First-principles data

We ran rSCAN on tetragonal MnFePtNi (P4mm, #99) (at 3 gigapascals) (remark: not the ground state) and found that its electronic density of states near the Fermi level (within about 0.2 eV) is 0.767 states/eV per atom, its mean Fermi velocity ⟨vF⟩ is 3.017 10⁵ m/s, its spin polarization P close to the Fermi level is -64.68 % and its largest local magnetic moment (spin contribution) is 3.819 μ_B. We ran rSCAN on tetragonal diplatinum silicide (ε_[110] = -1%, uniaxial) and found that its electronic density of states near the Fermi level (within about 0.2 eV) is 0.230 states/eV per atom and its mean Fermi velocity ⟨vF⟩ is 11.47 10⁵ m/s. When tetragonal YAu4Ag2 (I4/mmm, #139) (biaxial ε∥ = +1%, (001) plane) is calculated with r2SCAN meta-GGA, the electronic density of states near the Fermi level (within about 0.2 eV) is 0.473 states/eV per atom, the strain energy per atom is 1.737 meV per atom and the mean in-plane normal stress in the tension-positive convention is 1.583 GPa. We ran rev-vdW-DF2 on tetragonal MgZrCu (P4/nmm, #129) and found that its electronic density of states near the Fermi level (within about 0.2 eV) is 0.457 states/eV per atom. We ran EV93 on rhombohedral ordered In0.8Ga0.2Sb (R-3m, #166) (at 1 gigapascals) and found that its electronic density of states near the Fermi level (within about 0.2 eV) is 0.581 states/eV per atom. When Fe3Co (P2/m) is calculated with rev-vdW-DF2, the electronic density of states near the Fermi level (within about 0.2 eV) is 0.721 states/eV per atom, the mean Fermi velocity ⟨vF⟩ is 3.494 10⁵ m/s, the spin polarization P close to the Fermi level is -10.20 % and the largest local magnetic moment (spin contribution) is 2.457 μ_B. We ran DFT-LDA on tetragonal Y5Cu4Al (P4/mmm, #123) (in the Sc5Cu4Al lattice) and found that its electronic density of states near the Fermi level (within about 0.2 eV) is 0.561 states/eV per atom. When tetragonal IrPtNi2Al4 (I4mm, #107) is calculated with TM, the electronic density of states near the Fermi level (within about 0.2 eV) is 0.459 states/eV per atom. We ran GGA-PBEsol on monoclinic Ti3V2N4 (C2/m, #12) (at 4 gigapascals) and found that its electronic density of states near the Fermi level (within about 0.2 eV) is 0.301 states/eV per atom. We ran r2SCAN meta-GGA on hexagonal HfCuIn (P-62m, #189) (biaxial ε∥ = +1%, (0001) plane) and found that its electronic density of states near the Fermi level (within about 0.2 eV) is 0.347 states/eV per atom, its strain energy per atom is 2.188 meV per atom and its mean in-plane normal stress in the tension-positive convention is 1.639 GPa. When tetragonal Hf5Au3 (P4/mmm, #123) ([110]–[001] shear strain: +3%) is calculated with r2SCAN meta-GGA, the electronic density of states near the Fermi level (within about 0.2 eV) is 0.629 states/eV per atom, the strain energy per atom is 3.726 meV per atom and the σ_shear is 2.072 GPa. When trigonal Ti6O (P-31m, #162) (uniaxial [0001] strain of +2%, laterally clamped) is calculated with r2SCAN meta-GGA, the electronic density of states near the Fermi level (within about 0.2 eV) is 0.733 states/eV per atom, the strain energy per atom is 5.418 meV per atom and the stress along the uniaxial loading direction (positive for tension) is 5.383 GPa.